Simulation summary

Compound, Space group, System, experiment, Theory, Remark, ΔHf [eV per atom]
CoZr2Ge, P21/m, -, -, PBEsol, -, -0.7
Cu4PtCo2, Imm2, -, -, PBEsol, -, 0.1
ZnCdSeTe, Cc, -, -, r²SCAN, -, -0.7
Au2Ba2Te2Se, C2/m, -, -, r²SCAN, -, -1.2
ThCu2As2, P-3m1, -, -, PBEsol, -, -0.6
Ir2Te, P63/mmc, -, -, r²SCAN, -, 0.3
Pd8LuLa3Cd4, R-3m, -, -, MS-B86bl, -, -0.7
Ga3Co2RuSc3, P-62m, -, -, SevenNet-l3i5 (machine-learned potential), -, -0.6
Co2TiHfGe4, P4mm, -, -, MACE-MPA-0 (machine-learned potential), -, -0.4
HfGeN2O, I4mm, -, -, PBEsol, -, -1.2
Al2Ga3In2Sb7, R3m, -, -, HSE06, -, -0.2
Sn3Cd4Se2Te5, R3m, -, -, LDA, doubtful: it includes the strain energy of another functional's geometry, -0.3
AlCo2Si, Fm-3m, ferromagnetically ordered, -, HSE06, -, -0.5
SnMgCSe, Aem2, -, -, r²SCAN, -, 0.0
Mo3Ru3AgAl, Pmm2, -, -, r²SCAN, -, 0.2
Ca3SO6, R-3, -, -, r²SCAN, -, -2.5
In4AlSb3As2, R3m, -, -, r²SCAN, -, -0.3
Tl2CaSe2O8, R-3m, -, -, r2SCAN+rVV10, -, -1.4
Ni5Pd, P-62m, -, -, PET-OMat-S (machine-learned potential), -, 0.1
AlIn3NAs3, P3m1, -, -, PBEsol, -, -0.1
AlIr6Co, P4/mmm, -, -, SOGGA, doubtful: it includes the strain energy of another functional's geometry, -0.2
WNbZr, Imma, -, -, PET-OMAD-S (machine-learned potential), -, 0.0
CaSrO2, P-3m1, "P-3m1 configuration, 38% heteroatomic pairs", -, HSE06, -, -2.7
AgHfLaN, Cmcm, -, -, OFR2, doubtful: it includes the strain energy of another functional's geometry, -1.1
PtHgF6, R-3, -, -, r²SCAN, doubtful: it includes the strain energy of another functional's geometry, -1.6
AlFe, Pm-3m, -, formation enthalpy -50 kJ/mol (B2), r²SCAN, -, -0.1
PbTi4SiC2, P-6m2, -, -, HSE06, -, -0.8
AlAg, Cmmm, -, -, PBEsol, -, 0.1
Cd5Zn3K2P2As4, Fmm2, -, -, r²SCAN, -, -0.3
CoAu5Ga2Bi2, P3m1, -, -, r²SCAN, -, 0.1
AuCuHgSnTe4, I-4, -, -, PBEsol, -, -0.1
AuCuTl2I6, I4/mmm, -, -, PET-OMAD-S (machine-learned potential), -, -0.4